{"formula": "Ba3BiRu2O9", "sg": "C2/c", "xc": "DFT-r2SCAN", "splitting between the top valence band and the next same-spin band [eV]": 0.00}
{"formula": "MoIr2Zn2", "sg": "Cmmm", "xc": "DFT-r2SCAN", "N(EF) including spin-orbit coupling [per eV per atom]": 0.44}
{"formula": "Mg4Ag4Ga3", "sg": "C2/m", "xc": "DFT-r2SCAN", "imaginary part of the interband dielectric function at 0.5 eV": 94, "imaginary part of the interband dielectric function at 0.75 eV": 69, "imaginary part of the interband dielectric function at 1 eV": 53, "imaginary part of the interband dielectric function at 1.25 eV": 35, "imaginary part of the interband dielectric function at 1.5 eV": 27, "imaginary part of the interband dielectric function at 2 eV": 31}
{"formula": "Pd5Si", "sg": "C2/m", "xc": "DFT-r2SCAN", "400–700 nm absorption cross section per volume of a sphere in water in the small-particle limit [μm²/μm³]": 20, "700–1350 nm absorption cross section per volume of a sphere in water in the small-particle limit [μm²/μm³]": 4.8}
{"formula": "BaSr2In4", "sg": "Immm", "xc": "DFT-r2SCAN", "rigidity modulus [GPa]": 19.8, "Young's modulus of elasticity [GPa]": 48.4, "lateral contraction ratio ν": 0.22, "density [g/cm^3]": 5.24, "bulk modulus of elasticity [GPa]": 25.9, "AU": 1.8}
{"formula": "ZnSb2F8", "sg": "C2/m", "xc": "r2SCAN+rVV10", "zz component of the Zn electric-field-gradient tensor in its principal axis system [×10²¹ V/m²]": 2.23, "EFG asymmetry parameter η at the Zn site": 0.37, "size of the Zn NMR quadrupolar coupling CQ [MHz]": 6.57, "highest NQR transition frequency for Zn [MHz]": 1.92, "zz component of the Sb electric-field-gradient tensor in its principal axis system [×10²¹ V/m²]": -29.8, "EFG asymmetry parameter η at the Sb site": 0.16}
{"formula": "BaMgIn2Al", "sg": "I-4m2", "xc": "DFT-r2SCAN", "ρλ along the worst axis [×10⁻¹⁶ Ω m²]": 48.8}
{"formula": "FeNiIrGa", "sg": "F-43m", "xc": "DFT-r2SCAN", "calculated electronic band gap Eg with SOC included [eV]": 0.00}